Computed values

Compound & Symmetry & System & Method & Remark & Result \\
\hline
β-Si$_{3}$N$_{4}$(0001) surface with OH and NH densities of 6.0 and 6.0 nm⁻², respectively & - & reaction O-H* + HfCp(OMe)3 → O-Hf(OMe)3* + CpH (HfCp(OMe)3 = (cyclopentadienyl)trimethoxohafnium), 1.50 nm² supercell, gas pressure 10 Pa & transition-state theory on optB88-vdW//r²SCAN+rVV10 & r2SCAN+rVV10 missed its lab check on sticking probabilities; a higher saddle may lie on the way; the slab has a lower form; with estimated vibrations & log k (base 10, k in s⁻¹) for the surface reaction from the adsorbed state at 250 °C 4.1 \\
monoclinic HfO2 & P21/c & Mo on Hf's site, charge -3, spin 1/2, about C1 symmetry, nucleus: Mo with 5 O at 2.04 to 2.27 Å and 1 Hf at 2.74 Å, part of the defect and with the most spin & DFT-HSE06 & transition-metal guests' couplings missed their lab check; this charge is never the stable one; the orbital term is left out, and may be large & ⁹⁵Mo principal hyperfine coupling constant of smallest magnitude 70.6 MHz; intermediate-magnitude principal value of the ⁹⁵Mo hyperfine tensor 109 MHz; ⁹⁵Mo HFC tensor principal component (largest in magnitude) 160 MHz; ⁹⁵Mo Fermi-contact coupling A$_{FC}$ (core-polarization part) 19.9 MHz \\